DFT results

crystal	space group	functional	theoretical energy gap [eV]
brownmillerite In₂Sr₂O₅	Ima2	r2SCANh	2.21